| Compound | Space group | System | Theory | Remark | Result |
|---|---|---|---|---|---|
| Ge2Sn3Si2C | Amm2, no. 38 | - | r²SCAN | - | DOS near EF (about ±0.4 eV) 0.237 states/eV per atom; frequency of the highest optical mode at Γ in the computed cell 499.7 1/cm |
| ordered Y2In1.5Ga0.5Se | Pm, no. 6 | - | MS1 | - | DOS near EF (about ±0.4 eV) 0.233 states/eV per atom |
| Zr6Ti4AgAu | I4/mmm, no. 139 | - | GGA-PBEsol | - | DOS near EF (about ±0.4 eV) 1.130 states/eV per atom; isotropic shear modulus μ (Hill approximation) 40.13 GPa; Young's modulus E in the Hill approximation 107.6 GPa; second-order elastic constant C11 146.9 GPa; second-order elastic constant C12 83.14 GPa; second-order elastic constant C13 102.9 GPa |
| ordered Zr0.5Ti0.5V2Mo3 | C2/m, no. 12 | - | optB88-vdW | - | DOS near EF (about ±0.4 eV) 1.059 states/eV per atom |
| WTiSi4 | P4/nmm, no. 129 | - | GGA-PBEsol | - | DOS near EF (about ±0.4 eV) 0.381 states/eV per atom; isotropic shear modulus μ (Hill approximation) 124.5 GPa; Young's modulus E in the Hill approximation 305.2 GPa; second-order elastic constant C11 262.9 GPa; second-order elastic constant C12 185.4 GPa; second-order elastic constant C13 98.81 GPa |
| ordered Ga2.5Al0.5As2N | P3m1, no. 156 | - | GGA-PBEsol | - | DOS near EF (about ±0.4 eV) 0.096 states/eV per atom; isotropic shear modulus μ (Hill approximation) 35.65 GPa; Young's modulus E in the Hill approximation 93.57 GPa; second-order elastic constant C11 120.0 GPa; second-order elastic constant C12 69.29 GPa; second-order elastic constant C13 47.47 GPa |
| MnCo3Al2 | P4/mmm | - | r²SCAN | - | DOS near EF (about ±0.4 eV) 0.579 states/eV per atom; spin polarization around the Fermi energy 25.09 %; highest spin magnetic moment among all atomic sites 3.184 Bohr magnetons |
| CaRhN | P4/mmm, no. 123 | - | HSEsol | - | DOS near EF (about ±0.4 eV) 0.292 states/eV per atom |
| SnGe5P6 | Cm | at 1.5 GPa | rVV10 | - | DOS near EF (about ±0.4 eV) 0.100 states/eV per atom |
| NbSn2PtTe8 | P2/m | - | HSE06+D3(BJ) | - | DOS near EF (about ±0.4 eV) 0.413 states/eV per atom |
| ordered MgMnSi0.75Ge0.25 | I4mm, no. 107 | +1.5% uniaxial deformation along [110], cell otherwise fixed | r2SCAN+rVV10 | not the ground state; doubtful: the cells may be in different spin or electronic states, so their differences needn't come from the stated change | DOS near EF (about ±0.4 eV) 0.532 states/eV per atom; spin polarization around the Fermi energy -9.61 %; highest spin magnetic moment among all atomic sites 2.792 Bohr magnetons; elastic strain energy 1.830 meV atom⁻¹; uniaxial stress (tension positive) 1.389 GPa |
| V2Pd8NiRu | C2/m | +1.6% uniaxial strain along [010] | r²SCAN | - | DOS near EF (about ±0.4 eV) 1.062 states/eV per atom; elastic strain energy 1.887 meV atom⁻¹; uniaxial stress (tension positive) 2.644 GPa |
| CaLaPb6 | Fm-3m, no. 225 | - | HSE | - | DOS near EF (about ±0.4 eV) 0.442 states/eV per atom |
| IrRhPt10 | I4/mmm, no. 139 | external pressure of 4.5 GPa | SG4 | - | DOS near EF (about ±0.4 eV) 1.432 states/eV per atom |
| Sn2MnO4 | P42/mbc, no. 135 | - | r²SCAN | not the ground state | DOS near EF (about ±0.4 eV) 0.088 states/eV per atom; spin polarization around the Fermi energy 55.51 %; highest spin magnetic moment among all atomic sites 2.659 Bohr magnetons |
| CdSnSe2 | C2/m, no. 12 | - | mTASK | - | DOS near EF (about ±0.4 eV) 0.119 states/eV per atom |
| orthorhombic palladium monogermanide | - | - | HSE12s | - | DOS near EF (about ±0.4 eV) 0.261 states/eV per atom; frequency of the highest optical mode at Γ in the computed cell 241.4 1/cm |
| Nb4TaTi3Si4 | C2/m, no. 12 | - | r2SCAN+SOC | - | DOS near EF (about ±0.4 eV) 0.566 states/eV per atom |
| face-centered cubic platinum | - | - | WC | - | DOS near EF (about ±0.4 eV) 1.514 states/eV per atom |
| Sc3Ir2Tl | P4/mmm, no. 123 | - | SG4 | - | DOS near EF (about ±0.4 eV) 0.486 states/eV per atom |
| MoW2Co | Ama2, no. 40 | - | PBEsol+SOC | - | DOS near EF (about ±0.4 eV) 1.117 states/eV per atom; highest spin magnetic moment among all atomic sites 0.925 Bohr magnetons; largest single-atom μ_orb (magnitude) 0.126 Bohr magnetons |
| Sr6Ag3AlSn2 | C2, no. 5 | - | r²SCAN | - | DOS near EF (about ±0.4 eV) 0.636 states/eV per atom; frequency of the highest optical mode at Γ in the computed cell 217.6 1/cm; formation energy referenced to the Amm2 phases of Sr2AgAl and Sr2AgSn -5.438 meV atom⁻¹ |
| Mg3MnFe2Pt6 | Cmmm | - | GGA-PBEsol | not the ground state; doubtful: it relaxed to a cell whose proportions differ from the given one's by over 8% | DOS near EF (about ±0.4 eV) 0.585 states/eV per atom; spin polarization around the Fermi energy -26.81 %; isotropic shear modulus μ (Hill approximation) 74.95 GPa; Young's modulus E in the Hill approximation 195.1 GPa; frequency of the highest optical mode at Γ in the computed cell 329.6 1/cm; highest spin magnetic moment among all atomic sites 3.621 Bohr magnetons |
| Ta3GaC2 | P63/mmc | - | r2SCAN+SOC | - | DOS near EF (about ±0.4 eV) 0.202 states/eV per atom |
| Sn5PbTe6 | P-31m, no. 162 | - | HSE | - | DOS near EF (about ±0.4 eV) 0.138 states/eV per atom; isotropic shear modulus μ (Hill approximation) 21.00 GPa; Young's modulus E in the Hill approximation 53.73 GPa; frequency of the highest optical mode at Γ in the computed cell 131.3 1/cm; formation energy referenced to the P63/mmc phases of PbTe and SnTe 1.809 meV atom⁻¹; ν (Hill average) 0.280 |
| MnFeIn2 | P4/mmm, no. 123 | - | GGA-PBEsol | - | DOS near EF (about ±0.4 eV) 0.825 states/eV per atom; spin polarization around the Fermi energy -43.27 %; frequency of the highest optical mode at Γ in the computed cell 246.8 1/cm; highest spin magnetic moment among all atomic sites 3.216 Bohr magnetons |
| PdGaSn | F-43m | - | HSE | - | DOS near EF (about ±0.4 eV) 0.310 states/eV per atom; frequency of the highest optical mode at Γ in the computed cell 180.2 1/cm |
| Y6AlGaSe4 | C2/m | +1% biaxial strain in the (001) plane | r²SCAN | - | DOS near EF (about ±0.4 eV) 0.243 states/eV per atom; elastic strain energy 1.803 meV atom⁻¹; average in-plane stress (σxx + σyy)/2 (tensile > 0) 1.122 GPa |
| ordered Al3Mo0.5W0.5Co2 | I4/mmm, no. 139 | - | r²SCAN | - | DOS near EF (about ±0.4 eV) 0.459 states/eV per atom; spin polarization around the Fermi energy 22.05 %; highest spin magnetic moment among all atomic sites 0.616 Bohr magnetons |
| Sn7C | P-43m | - | r²SCAN | - | DOS near EF (about ±0.4 eV) 0.322 states/eV per atom; isotropic shear modulus μ (Hill approximation) 23.09 GPa; Young's modulus E in the Hill approximation 60.43 GPa; frequency of the highest optical mode at Γ in the computed cell 428.2 1/cm; ΔH_mix from the Fd-3m end members C and Sn 410.8 meV atom⁻¹; ν (Hill average) 0.308 |
| hcp cadmium | - | - | GGA-PBEsol | - | DOS near EF (about ±0.4 eV) 0.245 states/eV per atom |
| In5Al2As4Bi3 | R3m, no. 160 | - | r2SCAN+D3(BJ) | - | DOS near EF (about ±0.4 eV) 0.067 states/eV per atom |